Computed values

Compound; Case; Theory; Remark; Result
Sn on Zn's site with added H near the interface of amorphous Al2O3 on amorphous InGaZn4O7; 2.3 Å into the amorphous InGaZn4O7 from interface 1; HSE; "one site in one model; this method missed its lab check"; isotropic hyperfine coupling constant A_iso of the 119Sn nucleus with the most spin density, charge state +2 -13278.0 MHz
Sn on Ga's site with added H near the interface of amorphous Al2O3 on amorphous InGaZnO4; 0.6 Å into the amorphous InGaZnO4 from interface 1; HSE; "one site in one model; this method missed its lab check"; isotropic hyperfine coupling constant A_iso of the 119Sn nucleus with the most spin density, charge state +1 -13614.8 MHz